Crystal	Space group	System	Functional	Remark	Result
Mg-Ga compound Mg8Ga	I4/mmm, No. 139	(001) slab, 4.4 Å slab	DFT-r2SCAN	-	density of states N(E) averaged over approximately EF ± 0.2 eV 0.721 states/eV per atom
Hf3CuC (hafnium copper carbide)	Cmcm, No. 63	(110) slab, 6.3 Å slab	DFT-r2SCAN	-	density of states N(E) averaged over approximately EF ± 0.2 eV 0.660 states/eV per atom
cubic perovskite strontium germanate	-	Ta on the Sr site (Ta_Sr), substituted fraction x = 1/8	r2SCAN+SOC	doubtful: it includes the strain energy of another functional's geometry	ΔE_sub 3.89 eV
SrPb2F6 (strontium lead fluoride)	Immm, No. 71	-	DFT-r2SCAN	-	calculated VBM–CBM gap 4.97 eV
Pd6Cu2Ge	C2/m	-	DFT-PBEsol	without LO-TO splitting	maximum zone-center phonon frequency (no LO-TO splitting) 241 cm-1
titanite-type CaAlSiO4F	-	Sb on the Si site (Sb_Si), substituted fraction x = 1/4	DFT-r2SCAN	-	calculated widest band gap in the vicinity of the Fermi level 2.613 eV; calculated HOMO-LUMO energy gap ΔEHL 0.896 eV
Au-In compound Au2In3	P-3m1, No. 164	-	DFT-PBEsol	-	density of states N(E) averaged over approximately EF ± 0.4 eV 0.358 states/eV per atom
Br1 Cl1 Zr1	P21/m, No. 11	-	r2SCAN+D3(BJ)-ATM	-	hole eff. mass (directional harmonic avg.) 0.908 m_e
Sr3Cu2Zn2As4	P-3m1	neutral As vacancy (4-fold site), 33-atom cell, from the pure elements	DFT-HSE06	doubtful: it includes the strain energy of another functional's geometry	formation enthalpy 3.35 eV
Ba-Pd-Ag compound BaPdAg2	R-3m, No. 166	-	DFT-PBEsol	-	density of states N(E) averaged over approximately EF ± 0.2 eV 0.406 states/eV per atom; average electron speed at the Fermi level 6.240 10⁵ m/s; polycrystalline shear modulus in the Voigt-Reuss-Hill approximation 18.44 GPa; VRH Young's modulus 49.45 GPa; elastic stiffness constant C11 118.3 GPa; elastic stiffness constant C12 52.31 GPa
Ti8C4NO3	R-3m	-	DFT (LDA)	doubtful: it includes the strain energy of another functional's geometry	E_f -1.90 eV/atom
Zr3AlN (zirconium aluminum nitride)	-	thin (110)-oriented layer, slab thickness of about 10 Å	HISS	-	density of states N(E) averaged over approximately EF ± 0.2 eV 0.536 states/eV per atom
Ba4InO	I41/a	(001) surface, 4.5 Å film	r2SCAN+rVV10	-	surface energy 0.40 J m⁻²
HfNb2TiO8 (hafnium niobium titanium oxide)	Imm2, No. 44	-	SCAN+rVV10	-	calculated VBM–CBM gap 0.00 eV
BeHg2PbS4 (beryllium mercury lead sulfide)	P-42m, No. 111	-	DFT-r2SCAN	-	mean atomic volume 24.4 Å³ per atom
PbSnO3 (lead metastannate)	C2/c, No. 15	neutral missing Sn atom (V_Sn) (site 1 of 2), supercell of 40 atoms	DFT-HSE06	-	average outward movement of the atoms coordinating the defect site 0.245 angstrom; max. displacement of host atoms 0.919 angstrom
LaNiAgSi2	P4/nmm	-	DFT-r2SCAN	-	lattice constant a 4.206 angstrom; unit-cell parameter c 10.04 angstrom; volumetric mass density 6.761 g cm⁻³; mean nearest-neighbor separation 2.567 angstrom; shortest interatomic distance 2.332 angstrom
Fe5Co3B8	Cm	Pt substituting for Co (site 1 of 2), 1 in 6	DFT-HSE06	doubtful: it includes the strain energy of another functional's geometry	ΔE_sub 0.12 eV
Co-Al compound Co4Al13	Pnnm, No. 58	Ga on the Al site (Ga_Al) (site 8 of 15), substituted fraction x = 1/78	r2SCAN+rVV10	-	ΔE_sub 0.32 eV
MgCo4Ge6 (magnesium cobalt germanide)	I-42m, No. 121	(001) slab, 12.9 Å slab	DFT-r2SCAN	-	surface energy 1.44 J m⁻²
La-Zn-Al compound La3Zn2Al	P4/mmm, No. 123	(110) slab, 5.2 Å slab	DFT-r2SCAN	doubtful	density of states N(E) averaged over approximately EF ± 0.2 eV 0.861 states/eV per atom
Hf-Zr-Au-Ag compound HfZrAuAg	P4mm, No. 99	(110) slab, 12.2 Å slab	DFT (LDA)	-	density of states N(E) averaged over approximately EF ± 0.2 eV 0.684 states/eV per atom
Mn-Ir-Al compound MnIr2Al4	R-3m, No. 166	(0001) slab, 20.1 Å slab	rev-vdW-DF2	-	calculated VBM–CBM gap 0.00 eV
PtAg3	P-6m2	Ni substituting for Pt, 1 in 9	r2SCAN+rVV10	-	density of states N(E) averaged over approximately EF ± 0.4 eV 0.352 states/eV per atom
BiSb2GaTe6	Cm	sheet, 3 layers	rVV10	-	calculated smallest direct gap 0.412 eV
W-Ni-Cu compound WNi2Cu	P4/mmm, No. 123	-	DFT (LDA)	-	lowest zone-center optical phonon frequency (negative if imaginary) 143.2 cm-1
Nb-Rh compound NbRh8	I4/mmm, No. 139	-	DFT-HSE06	-	density of states N(E) averaged over approximately EF ± 0.2 eV 0.731 states/eV per atom
Ta-Rh-Zn compound TaRh2Zn	I4/mmm, No. 139	-	WC	-	calculated VBM–CBM gap 0.00 eV
Ge2 Si1 Sr5	I4/mcm, No. 140	Ga on the Si site (Ga_Si), substituted fraction x = 1/4	DFT-r2SCAN	-	density of states N(E) averaged over approximately EF ± 0.4 eV 0.579 states/eV per atom
Cu4In3AlO8 (copper indium aluminum oxide)	C2/m, No. 12	neutral missing In atom (V_In) (site 1 of 2), supercell of 32 atoms	r2SCAN+D4	-	net spin magnetic moment per cell 3 μB; largest on-site spin moment 0.353 μB
Cu4MnSe4	I-42m	(001) surface, 11.1 Å film	DFT-PBEsol	-	magnetization M 0.33 Bohr magnetons per atom
V-Pt compound VPt3	Pm-3m, No. 221	Hf on the Pt site (Hf_Pt), substituted fraction x = 1/24	PET-OMat-S (machine-learned potential)	-	ΔE_sub -1.13 eV